tetragonal Ru2CoAl3 (space group P4/nmm, no. 129), (100) slab, 8.3 Å thick
functional: HISS
work function: 4.9 eV

tetragonal RbSrCl2Br (space group P4/mbm, no. 127), (101) slab, 9.4 Å thick
functional: rev-vdW-DF2
ionization energy: 6.8 eV

tetragonal MgPd2Ag (space group P4/mmm, no. 123), V_Ag×, 32-atom host supercell
functional: TASK
density of states within about 0.4 eV of the Fermi level: 0.276 states/eV per atom

monoclinic Mg2Cd2HgSeTe4 (space group C2, no. 5)
functional: PBEsol
volume: 32 Å³/atom

monoclinic SiO2 (silicon(IV) oxide) (space group P21/c, no. 14), Ge_Si (site 3 of 4), site fraction 1/16
functional: rev-vdW-DF2
remark: doubtful: it includes the strain energy of another functional's geometry
substitution energy: 3.8 eV

monoclinic Rh2AsBi (space group P21/c, no. 14)
functional: r²SCAN+SOC
density of states within about 0.4 eV of the Fermi level: 0.534 states/eV per atom

tetragonal VNi14Ge (space group P4/mmm, no. 123), Vac_Ni× (site 3 of 5), 32-atom cell, μ_i = μ_i(pure element)
functional: PBEsol
formation energy: 2.0 eV

WMoAl2 (space group P4mm)
functional: PET-OMAD-S (machine-learned potential)
bulk modulus: 177 GPa

monoclinic CuSe2Cl (space group P21/c, no. 14), isolated sheet, 5-layer-thick film
functional: rVV10
electron affinity: 5.2 eV

tetragonal Sc2Hf3ZrZn6 (space group I4mm, no. 107)
functional: r2SCAN
density: 8.528 g/cm³
mean distance to the nearest neighbour: 2.846 Å
lattice constant a: 4.657 Å
lattice constant c: 19.91 Å
mean distance from Zr to its 8 nearest neighbours: 2.870 Å
mean distance from Hf to its 8 nearest neighbours: 2.855 Å

orthorhombic CoPd5 (space group Cmmm, no. 65), (100) slab, 3.8 Å thick
functional: HSE06
net magnetic moment: 0.6 μB/atom

tetragonal SrLaIr4Ge4 (space group P4/mmm, no. 123), Ir_Ge× (site 1 of 2), 30-atom cell, μ_i = μ_i(pure element)
functional: vdW-DF2
remark: doubtful: it includes the strain energy of another functional's geometry
formation energy: 0.1 eV